Computed values

amorphous indium-zinc oxide (1:2 In:Zn), In atom (bonded to 6 O; 2.71 Å from the defect) at interstitial H (charge -1; as a hydroxyl; nearest metals Zn at 2.2 Å, Zn at 2.2 Å, Zn at 2.6 Å, In at 2.7 Å and In at 2.9 Å)
functional: r²SCAN
remark: such values missed their lab check, which had only other elements; a learned potential made the glass; it may ionize in a larger cell; metals trap two of the electrons, and in HSE06 such forms are almost never as stable as charge +1
C_Q(¹¹⁵In): 200 MHz
electric-field-gradient (EFG) asymmetry η: 0.28

adsorbed atomic H on Si-terminated NiSi2(111) precovered with CH2CHCH2 at 5.2 × 10¹⁴ cm⁻², 1.15 nm² cell
functional: RPBE//rev-vdW-DF2
remark: the same calculation in rev-vdW-DF2 missed its lab check on clean surfaces; the surface itself rearranges; the layer has a lower arrangement that the search missed; the search may have missed a lower arrangement of the layer
formation energy w.r.t. H2 gas: -0.51 eV
shift in adsorption energy vs. the clean surface (positive if weaker): -0.29 eV

HfB2 [P6/mmm], neutral Hf vacancy, removed Hf referred to the pure element
functional: RPBE on rescaled r²SCAN geometries
remark: not checked against measurements
E_f: 4.36 eV

one Mn adatom at the triangular-microfaceted B step of the Au(111) surface
functional: RPBE
remark: the same calculation in r2SCAN+rVV10 missed its lab check on barriers; the adatom is metastable, as it's lower once it enters or rearranges the surface
terrace hopping barrier, upper terrace: 0.102 eV
migration barrier along the step bottom, by hopping: 0.219 eV
energy barrier for an adatom at the upper step edge to descend by exchange with a step-edge atom: 0.020 eV
excess energy of the exchange-descent transition state over the terrace-diffusion transition state: -0.059 eV

amorphous SiO2 with a surface OH density of 4.1 nm⁻², N atom (in C2H6NSb; bonded to 2 C and Sb) of the adsorbed product of the step O-H* + O-Sb(NMe2)2* → (O)2Sb(NMe2)* + HNMe2 (earlier: Sb(NMe2)3 binds at O-H and loses NMe2 as HNMe2), coverage 0.69 per nm²
functional: HSE06 ΔSCF on r²SCAN+rVV10 geometries
remark: its lab check passed, but had no case like this; one small patch, and a learned potential made the glass; the surface is metastable, as it has a lower form; the product may have lower forms; less sure, as electrons probably drifted into a level that the hole pulls down
N 1s BE (vs. E_vac of the adsorbate-free surface, one-point calibration to experiment): 403.91 eV

amorphous InGaZnO4 (cooled at 270 K/ps), H atom (neighbours Zn at 1.65 Å (which has 3 O), Ga at 1.80 Å (4 O); nearest O at 2.48 and 2.53 Å) at an O vacancy with one H 4.0 Å away (charge +1; as H on metal; the missing O was bonded to 1 In and 2 Zn; the metals nearest to the vacant site are Zn at 1.8 Å, In at 2.2 Å, Zn at 2.3 Å, In at 2.8 Å and Ga at 3.1 Å)
functional: r²SCAN
remark: such values missed their lab check, which had only other elements; a learned potential made the glass; includes a lasting rearrangement of the glass
²H quadrupole coupling constant C_Q: 0.069 MHz
electric-field-gradient (EFG) asymmetry η: 0.16

Cu transport along the Σ5 (001) twist grain boundary in fcc Al
functional: RPBE
remark: the same calculation in r2SCAN missed its lab check; may depend on the cell's width
Q ∥ [310] (incl. any defect formation): 0.82 eV
Q ∥ [-130] (incl. any defect formation): 0.82 eV
change in diffusion activation energy from bulk to boundary (direction of lowest activation energy): -0.32 eV
effective boundary activation energy with segregation, Q_gb + E_seg, minus the bulk activation energy (lowest-Q direction): -0.54 eV

CH3CH(CH2)CH3 adsorbed on Al-terminated θ-CuAl2(001) precovered with 2.7 (Cp) per nm², 1.83 nm² cell
functional: rev-vdW-DF2
remark: the layer rearranges into a higher form than its reference, and a lower one may exist
q_ads (Bader): -0.71 e
Δφ on adsorption: 0.13 eV
top harmonic vibrational frequency of the adsorbed species: 2999 cm⁻¹

Sc at the Σ9 symmetric tilt GB in bcc Mo with boundary plane (221) and tilt axis [1-10], substituting for Mo, 1.12 solute atoms per nm²
functional: r²SCAN
nearest-neighbor Sc-Mo distance (shortest): 2.80 Å
net atomic charge of the Sc solute from Bader analysis: 1.49 e
additional expansion perpendicular to the boundary plane vs. the clean boundary: 0.03 Å

clean Si-Co-Si trilayer-terminated CoSi2(111), surface Co atom (bonded to 7 Si, and to Mo of the adsorbate; 0.7 Å below the adsorbate-free surface's top heavy atom) beside intact adsorbed MoCl5, coverage 0.91 per nm²
functional: PBEsol ΔSCF on r²SCAN+rVV10 geometries
remark: its lab check passed, but had no case like this; its calibration, in a metal, may not carry over; at best metastable, as a reacted form is lower
Co 2p3/2 core-level binding energy relative to E_F (calibrated against one experimental peak): 778.61 eV

Pd_2 on H-terminated Si(100)-(2×1), one H per dimer atom, lowest form found, including any reaction with the surface
functional: r²SCAN+rVV10
remark: this method missed its lab check; an atom lies within the surface; it reacts with the surface, and a lower structure may well be missing; this method wrongly makes the bulk metal magnetic
energy per atom relative to the bulk metal: 0.43 eV

amorphous multicomponent oxide with In, Ga and Zn cations in a mole ratio of 2:1:2, O atom (neighbours Ga at 1.86 Å (which has 4 O), In at 2.09 Å (4 O), In at 2.10 Å (6 O)), defect-free, quenched sample 7, 1 eV broadening, energy scale calibrated to ZnO's measured peak
functional: LAK with a full core hole on r²SCAN geometries
remark: not checked against measurements; a learned potential made the glass
peak absorption cross section at the oxygen K edge (1st peak out of 3): 1.07 Mb
σ_abs at O K-edge peak 2 of 3: 0.89 Mb
maximum cross-section of the 3rd of 3 peaks in the O K-edge absorption spectrum: 0.54 Mb

O dangling bond with one Si back-bond near the SiO2/Si0.5Ge0.5(001) interface, with the Si0.5Ge0.5 strained to Si, 5.3 Å into the amorphous SiO2 from interface 1, total charge 0, reaction: O-H + H′2 → O-H′ + HH′
functional: r²SCAN+rVV10
remark: one path at one site in one model; the reactants have a lower arrangement; the same calculation in HSE06 missed its lab check
IS energy vs. isolated neutral passivated site + H2(g): 0.04 eV

HZO [Pc], Si_Hf-Al_Zr pair, polar orthorhombic phase, Hf and Zr in alternate (001) planes, charge -1, C1 symmetry
functional: PBEsol at r²SCAN's lattice
mean Si–O distance over 3 neighbors of the defect Si atom in a 96-site cell with one k-point: 1.769 Å

near-interface O interstitial in the m-HfO2(001)/a-SiO2 stack, 0.3 Å into the monoclinic HfO2 from interface 2, bonded to 2 Si at charge +2, bonded to 2 Si at charge -2
functional: r²SCAN
remark: one site in one model; the defect moves or rebonds away from this site; its depth differs with its charge; the same calculation in HSE06 missed its lab check
height of the +2/+1 charge-state transition level above the valence band maximum of monoclinic HfO2: 0.24 eV
height of the +1/0 charge-state transition level above the valence band maximum of monoclinic HfO2: 0.70 eV

tungsten disulfide, W primary knock-on atom (PKA), 2H polytype, bonded to 6 S, 150-atom cell at 0 K, at r2SCAN+rVV10's lattice, kicked along [-0.32 1 -0.68 -0.47], 16° from pointing at a bonded neighbour, on a line that passes 0.7 Å from the S atom 2.3 Å ahead
functional: r²SCAN molecular dynamics
greatest distance of the primary recoil atom from its original site for an initial kinetic energy of 6.91 eV: 0.86 Å
greatest distance of the primary recoil atom from its original site for an initial kinetic energy of 11.9 eV: 1.54 Å
greatest distance of the primary recoil atom from its original site for an initial kinetic energy of 17.2 eV: 3.01 Å
greatest distance of the primary recoil atom from its original site for an initial kinetic energy of 18.8 eV: 3.42 Å
greatest distance of the primary recoil atom from its original site for an initial kinetic energy of 20.6 eV: 3.78 Å

the reaction HCOOH* → CHOH* + O* on Rh(111) precovered with 2.5 Me-amd per nm², 1.57 nm² cell, Me-amd: N,N'-dimethylacetamidinate
functional: r²SCAN+rVV10//rev-vdW-DF2
remark: not checked against measurements; the slab's lower magnetic state isn't used
surface reaction energy ΔE, each adsorbate in its own cell: 0.05 eV

pristine (110) facet of Ta, ordered monolayer of the carboxylic acid C3H6O2 (R-COOH → RCOO* + ½ H2, R = ethyl), 4.35 molecules per nm², 1 per cell
functional: optB88-vdW on rev-vdW-DF2 geometries
remark: not checked against measurements; noisy by about 0.05 eV
work function of the unfunctionalized surface: 4.99 eV

Pca2₁ ZrO2 with 12.5% Ce on the cation sites, clamped to the polar phase's (111) plane at +2% biaxial strain, in its own lowest orientation, one quasi-random Zr28Ce4O64 cell
functional: LDA
remark: not checked against measurements
smallest pseudocubic lattice constant: 5.111 Å
intermediate pseudocubic lattice parameter: 5.125 Å
longest pseudocubic lattice parameter: 5.282 Å

the reaction Ti(N(CH3)2)3Cp(g) + SiCl4(g) → TiSi(s) + 4 C2H4(g) + 3 HCN(g) + 4 HCl(g)
functional: CCSD(T) with measured sublimation enthalpies and rev-vdW-DF2's formation energy of the solid
reaction enthalpy at 298 K: 9.20 eV

gas-phase dissociative ionization e⁻ + Nb(tBu)F4 → Nb(tBu)F3⁺ + F + 2 e⁻
functional: ωB97M-V//ωB97X-D3(BJ)
remark: not checked against measurements
thermochemical threshold at 0 K: 12.29 eV

WF5–F bond-breaking step WF6* → WF5* + F* on Si-terminated t-WSi2(112) with 3.2 N(CH3)2 nm⁻² preadsorbed, 1.24 nm² cell
functional: harmonic transition-state theory on r²SCAN+rVV10//rev-vdW-DF2
remark: the same calculation in rev-vdW-DF2 missed its lab check on clean surfaces' barriers; any barrier to entering the layer is left out; may be too fast, as any rise to the separated fragments isn't counted
base-10 logarithm of the reaction probability per incident gas molecule at 300 °C, if not blocked by the layer: 0.0

amorphous gallium-zinc oxide (5:1 Ga:Zn), O atom (bonded to 3 Ga at 1.82 to 1.93 Å), defect-free, quenched sample 7
functional: r²SCAN with semicore states
remark: such values missed their lab check; a learned potential made the glass
C_Q (e²qQ/h) of ¹⁷O: 6.40 MHz

interstitial H near the interface of Si2N2O on Si(001), 5.6 Å into the Si from interface 1, bonded to 2 Si at charge +1, bonded to 1 Si at charge -1
functional: TASK
remark: one site in one model; shallow levels aren't counted; its depth differs with its charge
equilibrium charge state at E_F = E_VBM of Si: 1 e
equilibrium defect charge for the Fermi level at E_C of Si: -1 e